{"compound": "rhombohedral CuLiCl2", "space_group": "R-3m", "system": "at 3 GPa", "method": "HSE06", "computed minimum direct band gap [eV]": 4.451}
{"compound": "monoclinic ZrHfGe2O8", "space_group": "P2", "system": "(100) plane strained biaxially by +0.5%", "method": "PET-MAD-S 1.6 (machine-learned potential)", "strain energy [meV per atom]": 0.452, "avg. in-plane stress (+ = tension) [GPa]": 1.154}
{"compound": "In4PAs2Sb", "space_group": "Pm", "method": "MACE-MPA-0 (machine-learned potential)", "lowest zone-center optical phonon frequency (negative if imaginary) [cm-1]": 38.75}
{"compound": "K3MoF6", "space_group": "Fm-3m", "method": "HSE06@PBE", "net magnetic moment μ [μB per atom]": 0.30}
{"compound": "hexagonal RuCo2PdGe2", "space_group": "P-6m2", "method": "PBE", "net magnetic moment μ [μB per atom]": 0.29}
{"compound": "trigonal ScInN2", "space_group": "P3m1", "system": "at 12 GPa", "method": "RPBE", "mean atomic volume [Å^3/atom]": 13.7}
{"compound": "InP", "space_group": "P-6m2", "experimental value": "InP (F-43m): bulk modulus 72.5 GPa", "method": "PET-OMat-S (machine-learned potential)", "K_0 [GPa]": 62}
{"compound": "monoclinic TiGeSiO6", "space_group": "P2", "system": "under uniaxial strain of -3.6% in the [001] direction, other dimensions fixed", "method": "PBEsol", "remark": "doubtful", "m_e* [m_0]": 3.68}
{"compound": "Ti5CN4", "space_group": "C2/m", "system": "-3% biaxial strain in the (001) plane", "method": "PBEsol", "longest Ti bond length in the first coordination shell [Å]": 2.148, "lattice strain perpendicular to the (001) planes [%]": 1.653}
{"compound": "AgAu3Cu2Sn2", "space_group": "Pm", "method": "PBE", "near-Fermi-level density of states (DOS, window half-width ≈ 0.2 eV) [states/eV per atom]": 0.324}
{"compound": "α-PbO", "space_group": "P4/nmm", "experimental value": "band gap 1.92 eV (α-PbO litharge, tetragonal)", "method": "r²SCAN+rVV10", "computed band gap [eV]": 1.45}
{"compound": "monoclinic Ge3Si5", "space_group": "Cm", "system": "uniaxial strain ε = +3% along [100]", "method": "LDA", "strain energy [meV per atom]": 9.377, "uniaxial stress (+ tensile, − compressive) [GPa]": 4.816}
{"compound": "L12 MnNi3", "space_group": "Pm-3m", "method": "LDA", "remark": "doubtful: it includes the strain energy of another functional's geometry", "ΔE_f [eV per atom]": 0.02}
{"compound": "orthorhombic Nb3TaN4", "space_group": "Pmm2", "method": "MACE-MPA-0 (machine-learned potential)", "K_0 [GPa]": 343}
{"compound": "orthorhombic SiGe", "space_group": "Pmma", "method": "GW (G₀W₀@PBE)", "computed minimum direct band gap [eV]": 1.085}
{"compound": "cubic AlFeLa2O6", "space_group": "Fm-3m", "system": "at 5 GPa", "method": "r²SCAN+rVV10", "maximum atom-resolved spin moment [Bohr magnetons]": 3.883}